Simulation summary

* ScCu2InO4 (scandium copper indium oxide) in C2/m, -3% biaxial strain in the (010) plane: LDA energy relative to the unstrained cell 23.40 meV/atom, mean in-plane stress, positive in tension -9.827 GPa
* ilmenite-type MnGeO3 in R-3, at 15 GPa: r2SCAN change in volume -6.708 %